Calculations on hexagonal VSe2 [P63/mmc, No. 194] (same cell size and shape as VS2) with LDA yield an electronic density of states near the Fermi level (within about 0.2 eV) of 0.946 states/eV per atom and a maximum spin magnetic moment on a single atom of 0.000 μB.
Calculations on orthorhombic SnLaSiSb [Pmmm, No. 47] with PBEsol yield a maximum phonon frequency at Γ (simulation cell) of 191.4 cm^-1.
Calculations on Li4Ge4AsP3 [R3m] with LDA (remark: doubtful: it includes the strain energy of another functional's geometry) yield a ΔE_mix vs. R3m LiGeP and R3m LiGeAs of 3.032 meV atom⁻¹.
Calculations on rutile WO2 [P42/mnm] with HSE06 yield an electronic density of states near the Fermi level (within about 0.4 eV) of 0.181 states/eV per atom.